First-principles data

## monoclinic PdPt8Al2 (No. 12)
r2SCAN meta-GGA results
mean atoms-in-molecules (AIM) charge on Pd: 0.12 e
mean atoms-in-molecules (AIM) charge on Pt: -0.58 e
mean atoms-in-molecules (AIM) charge on Al: 2.25 e